Calculated properties

formula & symmetry & functional & density of states at the Fermi level [per eV per atom] \\
\hline
orthorhombic Cu₄CaSi₂ & Cmmm, no. 65 & r2SCAN & 0.32 \\
Pd6GeSb2 & P-62m & r2SCAN & 0.48 \\
Na2Au & I4/mcm & r2SCAN & 0.29 \\
TaIr5Ga4 & P4/mmm & r2SCAN & 0.26 \\
orthorhombic Bi₃Ba₂ & Immm, no. 71 & r²SCAN+rVV10 & 0.45 \\
rhombohedral SnY₂As & R3̄m, no. 166 & r²SCAN+rVV10 & 0.32 \\
tetragonal Al₂IrCo₂FeHf₂ & P4̄m2, no. 115 & r2SCAN & 0.25 \\
TiMn3Pd12 & P4/mmm & r2SCAN & 0.67 \\
La3NSe2 & C2/c & r²SCAN+rVV10 & 0.42 \\
rhombohedral Ni₉YSr₂ & R3̄m, no. 166 & r2SCAN & 0.62 \\
YRuAl3 & Pm-3m & r2SCAN & 0.35 \\
Ni2RhGe & P21 & r2SCAN & 0.83 \\
cubic perovskite barium ruthenate & - & r2SCAN & 0.25 \\
tetragonal GaBaSbF & P4/nmm, no. 129 & r²SCAN+rVV10 & 0.17 \\
monoclinic Sc₅O₆ & C2/m, no. 12 & r2SCAN & 0.36 \\
monoclinic In₂Ca₃Ge₄ & C2/m, no. 12 & r2SCAN & 0.12 \\
orthorhombic Ga₃Hf₂ & Fdd2, no. 43 & r2SCAN & 0.42 \\
La4ScAg & P4/mmm & r2SCAN & 0.93 \\
orthorhombic GaAg₃Sr₂ & Fmmm, no. 69 & r2SCAN & 0.73 \\
Sm3Ir2Si2 & Cmcm & r2SCAN & 0.43 \\
hexagonal In₅AgY₃ & P6̄2m, no. 189 & r2SCAN & 0.45 \\
Y3ScSe4 & Cmmm & r2SCAN & 0.52 \\
hexagonal Cu₆CaSb₄ & P6̄, no. 174 & r2SCAN & 0.38 \\
tetragonal Pt₁₂TaY₃ & P4/mmm, no. 123 & r2SCAN & 0.43 \\
orthorhombic IrFeY & Imma, no. 74 & r2SCAN & 0.55 \\
tetragonal InFeTi₂ & P4/mmm, no. 123 & r2SCAN & 0.57 \\
hexagonal Pd₆Ge₂Sb & P6̄2m, no. 189 & r2SCAN & 0.17 \\
monoclinic Pt₃Rh₂V₄ & C2/m, no. 12 & r2SCAN & 0.76 \\
Nb6CoGa & Pm-3 & r2SCAN & 1.00 \\
orthorhombic IrCaAs & Cmcm, no. 63 & r2SCAN & 0.29 \\
tetragonal AlFeMn & P4/nmm, no. 129 & r2SCAN & 0.51 \\
Hf2ZrPd4As4 & Pm & r2SCAN & 0.091 \\